DFT results

Within DFT-r2SCAN, the (101) surface plane of Ga4Mn2Y in I4/mmm, no. 139 (8.0 Å film) is found to have a net spin moment of 1.06 Bohr magnetons per atom.